Computed values

formula & case & functional & remark & log10(s_r) at 300 °C, with s_r the reactive sticking coefficient without blocking by the layer \\
\hline
MoOCl4(ads) → MoCl4(ads) + O(ads) on Mo(110) at a CO precoverage of 10.7 nm⁻² & supercell area of 1.12 nm² & harmonic transition-state theory on RPBE//rev-vdW-DF2 & the layer rearranges into a higher form than its reference, and a lower one may exist; any barrier to entering the layer is left out; only an estimate, as no saddle converged & -29.7 \\
CH3CH(CH3)OH(ads) → CH3CH(CH3)O(ads) + H(ads) on Ir(111) at a CO precoverage of 7.8 nm⁻² & supercell area of 1.03 nm² & harmonic transition-state theory on rev-vdW-DF2 & this method missed its lab check on clean surfaces' barriers; the layer rearranges into a higher form than its reference, and a lower one may exist; any barrier to entering the layer is left out; may be too fast, as any rise to the separated fragments isn't counted & -6.5 \\